[r2SCAN] monoclinic RbGdSeS (P2/m, monoclinic): formation energy = -2.06 eV/atom
[rVV10] triclinic C10H10Au2Cl2N2Se2 (P-1, triclinic): bulk modulus K = 15 GPa
[r2SCAN] orthorhombic Sc6CrIr5 (Immm, orthorhombic), at 3 GPa: magnetic moment per atom = 0.27 μ_B/atom
[PBEsol] ZnAl2O4 spinel, +1% uniaxial strain along [110], other dimensions held: electron band mass = 0.34 m₀